Task: estimate the HSE06 ΔSCF on r2SCAN+rVV10 geometries result for a surface Zr atom (bonded to 7 O, and to O of the adsorbate; 1.5 Å below the adsorbate-free surface's top heavy atom) beside reacted H2O2 (split into HO2 (on Zr) and H (on O)) on bare m-ZrO2(-111) surface (surface coverage 0.75 nm⁻²) (remark: its lab check passed, but had no case like this; its calibration, in a metal, may not carry over; other products may be lower; less sure for a transition metal in a compound).
Answer: Zr 3d5/2 BE (vs. E_vac of the adsorbate-free surface, one-point calibration to experiment) 186.91 eV